Simulation summary

Calculations on a free-standing (001) slab of monoclinic (P21/c) HfO2 with 6 cation layers (2×1, no adsorbates, 1 Mg_Hf + 1 V_O / 53 Å², dopants in the outermost cation layer) with r2SCAN on r2SCAN+rVV10 geometries (remark: not checked against measurements) yield a solution energy (taking up rock-salt MgO and giving off monoclinic HfO2) of -0.015 eV per Mg and a change on doping in the vacuum-level step (face near the dopants minus far face) of -0.55 eV.
Calculations on V_O near the GeO2/Ge(111) interface (3.6 Å from interface 1 in a-GeO2, coordinated by 2 Ge) with HSE (remark: one site in one model; this method missed its lab check) yield an effective correlation energy U (charge -1) of -0.40 eV.
Calculations on a substitutional fluorine impurity at the oxygen site neighboring a substitutional lanthanum impurity at the aluminum site in alpha-aluminum(III) oxide in R-3c (charge 0, spin 1/2, about C1 symmetry, nucleus: Al with 5 O at 1.78 to 2.07 Å, 2.79 Å from the atom with the most spin) with HSE (remark: this charge is never the stable one; the sign means little, as η is near 1) yield a quadrupole coupling eQVzz/h of ²⁷Al of -4.74 MHz and a field-gradient asymmetry η of 0.99.
With HSE, we obtain for an O vacancy near the interface of HfO2/SiO2 on Si(001) (model 2) (2.0 Å into the amorphous HfO2 from interface 3, the second interface of SiO2 with HfO2, at a site bonded to 3 Hf) (remark: one site in one model; this method missed its lab check) an isotropic Hf-177 hyperfine coupling of the atom with the most spin (charge state +1) of 323.9 MHz.
With rev-vdW-DF2, we obtain for the splitting of surface-bound SiH2I2 into adsorbed SiHI2 and one hydrogen adatom on the silicon-terminated (112) face of tetragonal MoSi2 precovered with 6.5 bromine atoms per square nanometer (in-plane cell area 1.24 nm²) (remark: this method missed its lab check on clean surfaces' barriers; the surface itself rearranges; the layer rearranges into a higher form than its reference, and a lower one may exist; the layer has a lower arrangement that the search missed) a reverse activation barrier from the separately adsorbed products of 1.49 eV.
Calculations on the [Co(HSO4)(H2O)5]2+ cation in aqueous media (octahedral, singlet, ligand bound by 1 sulfuryl O, protonated at sulfuryl O; ligand, in any protonation state: sulfate) with B3LYP-D4/C-PCM with no outer waters yield a highest harmonic wavenumber of 3750 cm-1.
Calculations on V_O near the Al2O3/Ge(001) interface (0.4 Å into the amorphous Al2O3 film, measured from interface 1 (top (001) surface of Ge in contact with Al2O3), mixed-coordination site (1 Al, 2 Ge)) with HSE (remark: one site in one model; shallow levels aren't counted) yield a stable charge across the gap of Ge of 0.00 e.
With r²SCAN, we obtain for C_O+H near the a-SiO2/a-InGaZnO4 interface (model 2) (1.7 Å from interface 1 on the amorphous SiO2 side) (remark: one site in one model; the passivant doesn't stay bonded at the defect; a nearby site is lower; a lower state of another sort isn't counted; includes a wider rearrangement of the stack; an unsure charge correction; the same calculation in HSE06 missed its lab check) a transition level above valence band of amorphous InGaZnO4 (+5/+4) of 0.57 eV.